Simulation summary

Task: estimate the r2SCAN result for Y2PtSb2 (R3m, #160).
Answer: shear elastic modulus 42 GPa and tensile modulus 107 GPa

Q: What does r2SCAN give for Hf4NbC4N (I4/m, #87)?
A: The shear elastic modulus is 203 GPa and the tensile modulus is 486 GPa.